Computed values

Within r2SCAN+D4, a 2D slab of Bi₃SbS₆ (remark: doubtful) is found to have an ionization potential of 5.6 eV.
Within PET-OMAD-S (machine-learned potential), Al2AsSb (P3m1) (remark: without LO-TO splitting) is found to have a highest zone-center phonon of 344 cm-1.
A neutral chromium-site vacancy in O3-type NaCrS₂ (28-atom simulation cell, with respect to the elemental phases) was studied in DFT-r2SCAN, where its formation energy equals 5.5 eV.
Within optB88-vdW, a (001)-oriented surface of MnP-type PtSi (11.8 Å thick film) (remark: doubtful: it includes the strain energy of another functional's geometry) is found to have a surface energy of 1.6 J/m2.
AuCuSn₂ (Imm2) was studied in PET-OMat-S (machine-learned potential), where its bulk modulus equals 75 GPa.
Within DFT-PBE, vanadium substituting for titanium (site 1 of 2) in BaSr₂Ti₃O₉ (P-3m1) (1-in-9 replacement) is found to have a lattice constant a of 5.598 Å, a lattice constant c of 6.851 Å, a mean distance from the doped site to its 6 nearest neighbours of 1.941 Å and a change in volume per atom of -0.552 %.
4H-Au was studied in rSCAN, where its density of states within about 0.2 eV of the Fermi level equals 0.270 states/eV per atom and its mean Fermi velocity equals 14.12 10⁵ m/s.
Tantalum substituting for tin in ordered Sn₀.₂₅Si₀.₂₅Ge₀.₅ (P3m1) (1-in-9 replacement) was studied in DFT-PBE, where its lattice constant a equals 4.120 Å, its lattice constant c equals 6.937 Å, its mean distance from the doped site to its 4 nearest neighbours equals 2.529 Å and its change in volume per atom equals -0.903 %.
Within DFT-PBEsol, a (001)-oriented surface of TiSiO₄ (P2/c) (6.7 Å thick film) is found to have a mean distance to the nearest neighbour of 1.794 Å, a distance between the film's outermost nuclei of 5.269 Å and a shortest distance between two atoms of 1.740 Å.
Na₂GeTeO₆ (R3) was studied in B3LYP, where its computed band gap equals 4.9 eV.
A neutral oxygen-site vacancy (site 3 of 4) in ordered Sn₀.₇₅Ge₀.₂₅O₂ (Pmmm) (supercell of 24 atoms) was studied in DFT-r2SCAN, where its mean outward shift of the defect site's first shell of neighbours equals -0.062 Å and its largest shift of a host atom equals 0.306 Å.
Ge substituting for Si in C40 VSi2 (P6222) (16.7% Ge) was studied in DFT-r2SCAN, where its lattice constant a equals 4.575 Å, its lattice constant c equals 6.363 Å, its mean distance from the doped site to its 10 nearest neighbours equals 2.595 Å and its change in volume per atom equals 2.487 %.
Within HSE06@PBE, the neutral oxygen self-interstitial in MgInAlO₄ (R3m) (supercell of 28 atoms) is found to have a computed widest gap near the Fermi level of 3.926 eV and a computed gap between filled and empty levels of 3.926 eV.
A (10-10)-oriented surface of Mg₂ZnO₃ (P-3m1) (10.4 Å thick film) was studied in SCAN, where its computed smallest direct gap equals 0.329 eV.
Within PBE+D3(BJ), In5GaSe6 (Cm) is found to have a formation energy of -0.5 eV/atom.
Within DFT-PBEsol, a (10-10) film of AlAs (about 14 Å thick, with P for the outermost As) is found to have a computed band gap of 1.5 eV.